Computed values

rSCAN run on SrCaPCl in P4/mmm, (110) surface, 12.1 Å film (remark: doubtful: it includes the strain energy of another functional's geometry) finished: E_surf = 0.3 J/m^2
PW91 run on L12 PtNi₃ (111) surface in Pm3̄m, 6.3 Å slab (remark: doubtful: it includes the strain energy of another functional's geometry) finished: E_surf = 2.1 J/m^2
GGA-PBEsol run on CdAl in R-3m, (10-10) surface, 3.4 Å film finished: E_surf = 0.8 J/m^2
LDA run on stishovite (SiO₂) in P4₂/mnm, (100)-oriented surface, 12.7 Å slab finished: E_surf = 1.7 J/m^2; vs expt.: SiO2 (phase not stated): mean surface energy 0.307 J/m² (silica)
GGA-PBE run on orthorhombic MnP (001) surface, 8.8 Å slab finished: E_surf = 2.0 J/m^2
PET-OMat-S (machine-learned potential) run on Nb₂W₃Mo₂ (100) surface in C2/m, 9.9 Å slab finished: E_surf = 2.9 J/m^2
GGA-PBE run on L10 FePt in P4/mmm, (110) surface, 9.5 Å film (remark: doubtful: it includes the strain energy of another functional's geometry) finished: E_surf = 2.3 J/m^2
MACE-MPA-0 (machine-learned potential) run on Na3In in I4/mmm, (100) surface, 9.7 Å film finished: E_surf = 0.3 J/m^2
LAK run on beta-SbO₂ (110) surface, 10.1 Å slab (remark: doubtful: it includes the strain energy of another functional's geometry) finished: E_surf = 1.5 J/m^2
PBEsol+D3(BJ) run on corundum-type In₂O₃ (0001) surface, 9.7 Å slab (remark: doubtful: it includes the strain energy of another functional's geometry) finished: E_surf = 1.5 J/m^2
PET-MAD-S 1.6 (machine-learned potential) run on HfZrTiN₃ (010) surface in Imm2, 4.5 Å slab finished: E_surf = 1.5 J/m^2
GGA-PBEsol run on Cd₄SSeTe₂ (112̄0) surface in R3m, 6.6 Å slab finished: E_surf = 0.3 J/m^2